1. isolated Bi adatom on Pd(111): DFT-PBEsol (remark: the same calculation in r2SCAN+rVV10 missed its lab check on barriers) hopping barrier along the easiest diffusion direction 0.119 eV
2. Ti/Ag(111) (single adatom, 3% biaxial tensile strain): RPBE (remark: not checked against measurements) hopping barrier along the easiest diffusion direction 0.013 eV
3. isolated Mn adatom on Os(0001): r2SCAN+rVV10 (remark: this method missed its lab check on barriers) hopping barrier along the easiest diffusion direction 0.201 eV
4. isolated Cl adatom on Cu(110): RPBE (remark: the same calculation in r2SCAN+rVV10 missed its lab check on barriers) hopping barrier along the easiest diffusion direction 0.289 eV
5. a single Mo adatom on monolayer 1T-HfSe2: r2SCAN+rVV10 (remark: this method missed its lab check on barriers; assumes that the spin changes freely along the path) hopping barrier along the easiest diffusion direction 1.165 eV
6. single Au adatom on monolayer h-BN under 3% of biaxial tension: HSE06//r2SCAN+rVV10 (remark: the same calculation in r2SCAN+rVV10 missed its lab check on barriers) hopping barrier along the easiest diffusion direction 0.020 eV
7. single Al adatom on Ru(0001) with both in-plane lattice constants reduced by 3%: r2SCAN+rVV10 (remark: not checked against measurements) hopping barrier along the easiest diffusion direction 0.144 eV
8. a single Mn adatom on Rh(111) under 3% of biaxial tension: r2SCAN+rVV10 (remark: not checked against measurements; the slab's magnetism may be an artefact) hopping barrier along the easiest diffusion direction 0.127 eV
9. a single Cl adatom on bare GaAs(110): HSE06//r2SCAN+rVV10 (remark: the same calculation in r2SCAN+rVV10 missed its lab check on barriers; the program warned about an electronic state) hopping barrier along the easiest diffusion direction 0.554 eV, ΔE_hop, second easiest direction 0.937 eV
10. single F atom adsorbed on clean TaC(100): rev-vdW-DF2 (remark: the same calculation in r2SCAN+rVV10 missed its lab check on barriers) hopping barrier along the easiest diffusion direction 1.112 eV
11. a single Fe adatom on Au(111): r2SCAN+rVV10 (remark: this method missed its lab check on barriers) hopping barrier along the easiest diffusion direction 0.119 eV
12. isolated Cl adatom on a 1T-HfS2 monolayer: rev-vdW-DF2 (remark: the same calculation in r2SCAN+rVV10 missed its lab check on barriers) hopping barrier along the easiest diffusion direction 0.324 eV
13. isolated W adatom on Mo(110) whose top layer contains Ga at a fraction of 1/4: r2SCAN+rVV10 (remark: not checked against measurements; the added element's arrangement is assumed) hopping barrier along the easiest diffusion direction 1.522 eV, activation barrier for atomic exchange between the adatom and the surface layer 1.087 eV
14. single Ta atom adsorbed on clean NiAl(110): rev-vdW-DF2 (remark: the same calculation in r2SCAN+rVV10 missed its lab check on barriers) hopping barrier along the easiest diffusion direction 0.879 eV, ΔE_hop, second easiest direction 1.042 eV
15. single H atom adsorbed on clean ZrN(100): RPBE (remark: the same calculation in r2SCAN+rVV10 missed its lab check on barriers; the program warned about an electronic state) hopping barrier along the easiest diffusion direction 0.332 eV
16. isolated Os adatom on Ir(100): DFT-PBEsol (remark: the same calculation in r2SCAN+rVV10 missed its lab check on barriers) hopping barrier along the easiest diffusion direction 1.437 eV, activation barrier for atomic exchange between the adatom and the surface layer 0.675 eV
17. a single Nb adatom on Zr(0001): r2SCAN+rVV10 (remark: this method missed its lab check on barriers; the slab's magnetism may be an artefact) hopping barrier along the easiest diffusion direction 0.025 eV
18. isolated Al adatom on H-terminated 4H-SiC(0001) (one H per topmost Si): rev-vdW-DF2 (remark: the same calculation in r2SCAN+rVV10 missed its lab check on barriers) hopping barrier along the easiest diffusion direction 0.032 eV